Calculated properties

r²SCAN gives Nb4CoNi5Al2 (Amm2) (remark: doubtful: the cell and its end members may not have kept one structure) a ΔH_mix relative to Nb2Co3Al (P63/mmc) and Nb2Ni3Al (P63/mmc) of -4.840 meV/atom.